We ran transition-state theory on rev-vdW-DF2//r2SCAN+rVV10 (no better than guessing on published processes) on the initial uptake of tricarbonyl(2,3-dimethylbutadiene)ruthenium after the inhibitor bis(dimethylamino)dimethylsilane (100 Pa; a full layer wherever it stays) on bare Ru(0001) surface versus an amorphous Si3N4 surface with 4.3 NH2 per nm² and 4.3 NH per nm² (P_prec = 10 Pa) (remark: this method missed its lab check on sticking probabilities; first steps on ideal surfaces, not a film's selectivity; one patch of a glass that a learned potential made; the slab has a lower form; this approach missed its lab check on selectivity; uptake on Ru(0001) may be too high) and found that its log10 of the relative uptake rate on Ru(0001) versus Si3N4 at 150 °C is -1.0, its log10 of the relative uptake rate on Ru(0001) versus Si3N4 at 250 °C is -1.3 and its log10 of the relative uptake rate on Ru(0001) versus Si3N4 at 350 °C is -1.5.